Fe2CoAl [F-43m], (110) surface, 9.9 Å film by HISS (remark: doubtful: the cells may be in different spin or electronic states, so their differences needn't come from the stated change) -> vacuum work function 4.86 eV
monoclinic BiBrO$_2$Sr [P2$_1$/m, monoclinic] by r2SCAN -> calculated band gap E$_g$ 3.98 eV
cubic AlPd$_4$ [P2$_1$3, cubic], (001) slab, 6.6 Å film by LDA (remark: doubtful: it includes the strain energy of another functional's geometry) -> E$_{surf}$ 2.10 J m-2
rhombohedral BaO$_3$Ti by RS-DDH -> calculated largest E$_g$ near the Fermi energy 4.408 eV, calculated energy gap between occupied and unoccupied states 4.408 eV [experiment: BaO3Ti (P4mm): band gap = 3.4 eV (bulk)]
orthorhombic ClScSe [Pmmn, orthorhombic], free-standing 2D crystal, 3 layers by HISS -> calculated min. direct gap 2.876 eV, harmonic mean of the directional hole effective masses 0.361 m₀
tetragonal Ag$_5$Pd$_4$ [I4/mmm, tetragonal] by PBEsol (remark: without LO-TO splitting) -> highest phonon wavenumber at q = 0 (without LO–TO splitting) 181 1/cm
SrPdMnGe2 [I-4m2], neutral Pd-on-Ge antisite, 25-atom cell by r2SCAN -> mean outward relaxation of the nearest neighbours around the defect -0.002 Å, largest atomic shift in the host crystal 0.145 Å
orthorhombic NbPt$_2$ [Immm, orthorhombic], (110) slab, 11.4 Å film by PBEsol -> E$_{surf}$ 2.18 J m-2
Zr2InAl [I4/mmm] by optPBE-vdW -> density of states within about 0.2 eV of the Fermi energy 0.705 states/eV per atom, ⟨v$_F$⟩ 4.341 10⁵ m/s
monoclinic S$_3$SeSnZr [Cm, monoclinic], neutral Se antisite on the S site (SeS) (site 1 of 3), 36-atom cell, from the pure elements by r²SCAN+rVV10 -> defect formation enthalpy ΔH$_f$ 0.30 eV
GeMoPt$_2$Si$_2$, film, in (010) orientation,, about 9 Å thick (on the ordered crystal's own axes), with Sn for the outermost Si by MS-PBEl -> vacuum work function 4.33 eV
orthorhombic CsI$_2$Li [Immm, orthorhombic], (100) slab, 11.7 Å film by HSE06 -> calculated band gap E$_g$ 4.59 eV
tetragonal Pt$_4$Rh$_4$V [I4/mmm, tetragonal], (110) slab, 17.3 Å film by EV93 -> vacuum work function 4.47 eV
monoclinic Ge$_2$HfNi$_2$Si$_2$Zr$_3$ [Cm, monoclinic] by SevenNet-l3i5 (machine-learned potential) -> mean atomic volume 16.5 Å³/atom
Mg14NbCu [P-6m2], neutral Mg vacancy (next to 10 Mg and 2 Nb), 48-atom cell by mTASK -> density of states within about 0.4 eV of the Fermi energy 0.386 states/eV per atom
monoclinic HfIr$_{10}$Ta$_5$ [P2/m, monoclinic] by LDA (remark: doubtful: it includes the strain energy of another functional's geometry) -> mixing enthalpy with respect to Pbam Hf$_3$Ir$_5$ and Pbam Ta$_3$Ir$_5$ 18.39 meV per atom
tetragonal Ca$_4$NSn$_2$ [I4$_1$/amd, tetragonal] by r2SCAN -> density of states within about 0.4 eV of the Fermi energy 0.449 states/eV per atom
WMoGe2Si2 [Amm2], (010) surface, 9.2 Å film by N12 -> vacuum work function 4.08 eV
hexagonal Fe$_3$RuY$_2$ [P6$_3$/mmc, hexagonal], (10$\bar{1}$0) slab, 13.1 Å film by HSE06 (remark: doubtful: it includes the strain energy of another functional's geometry) -> E$_{surf}$ 1.13 J m-2
B2 AuSc, (110) slab, 19.0 Å film by PBEsol -> density of states within about 0.2 eV of the Fermi energy 0.851 states/eV per atom
tetragonal AtCaF [P4/nmm, tetragonal], free-standing 2D crystal, 1 layer by r²SCAN+D3(BJ) -> formation energy per atom -3.03 eV atom⁻¹
trigonal Au$_3$La$_2$Zn$_6$ [P31m, trigonal], neutral Au antisite on the La site (AuLa), 33-atom cell by r2SCAN -> mean outward relaxation of the nearest neighbours around the defect -0.094 Å, largest atomic shift in the host crystal 0.600 Å
Sr2Pt3AgSn4 [P-4m2] by r2SCAN -> density of states within about 0.4 eV of the Fermi energy 0.431 states/eV per atom
trigonal Co$_2$Y$_3$ [P$\bar{3}$m1, trigonal], (0001) slab, 11.6 Å film by PBEsol -> density of states within about 0.2 eV of the Fermi energy 0.733 states/eV per atom
orthorhombic Ag$_2$BaTe$_2$ [Pnma, orthorhombic], (010) slab, 4.6 Å film by mBEEF -> VBM depth below vacuum 4.83 eV
monoclinic CsMoO$_3$ [P2$_1$/m, monoclinic] by PET-OMat-S (machine-learned potential) -> mean atomic volume 25.9 Å³/atom
tetragonal AgLa$_2$Sc [P4mm, tetragonal], neutral Sc antisite on the Ag site (ScAg), 32-atom cell by HSE06 -> density of states within about 0.4 eV of the Fermi energy 1.101 states/eV per atom
ilmenite-type CuVO3 [R-3], Cd substituting for V, 1 in 8 by AM05 (remark: doubtful) -> cell spin magnetic moment 0.028 μB, maximum atom-resolved spin moment 0.033 μB
hexagonal Ca$_2$Cu$_3$Zn [P6$_3$/mmc, hexagonal] by MACE-MPA-0 (machine-learned potential) -> stiffness matrix element C44 22.71 GPa, ν$_H$ 0.300, polycrystalline longitudinal sound velocity 4.184 km/s, aggregate shear-wave velocity V$_S$ 2.236 km/s, Debye characteristic temperature from elastic data 282.1 K
MgNiO3 [Pnma], (100) surface, 10.2 Å film by AM05 -> vacuum work function 5.98 eV
monoclinic BaInPt$_2$Sn [P2$_1$/m, monoclinic], (010) slab, 7.0 Å film by r²SCAN+SOC -> vacuum work function 3.45 eV
orthorhombic Cu$_2$HfNi [Pmn2$_1$, orthorhombic] by HSE06 -> calculated band gap E$_g$ 0.00 eV